Within r2SCAN+rVV10 with PBEsol's Born charges and ε∞, perovskite-phase SrTiO3 with Ca occupying 4 of the Sr sites in 8 formula units (one quasi-random cell, (001) film at -3% biaxial strain, space group P42mc, pseudocubic axes a ≤ b, single domain at 0 K and fixed strain) (remark: this method missed its lab check; the perovskite cell's tilts and polarity may come from its cation order; for one orientation of the dopants; the cell is polar, so this may be a frozen ferroelectric's response; r2SCAN+rVV10 missed a lab check of how strain shifts anatase's soft mode; omits the quantum motion that keeps real SrTiO3 non-polar) is found to have a field-induced polarization perpendicular to the film at 1 MV/cm, for the softer field polarity of 2.49 μC/cm2 and a stored energy density U (E = 1 MV/cm, out of plane, softer polarity) of 1.28 J/cm³.